Within transition-state theory on r2SCAN+rVV10, the reaction O-H* + Hf(OtBu)4 → O-Hf(OtBu)3* + tBuOH (Hf(OtBu)4 = tetrakis(tert-butoxo)hafnium) on TiN(111) covered by a complete O layer continuing the N sublattice, with H on one third of the O atoms (1.62 nm² slab cell, gas phase at 10 Pa) (remark: this method missed its lab check on sticking probabilities; a lower, reacted state exists; no saddle was found) is found to have a log10 of the reaction probability per collision (250 °C) of 0.0.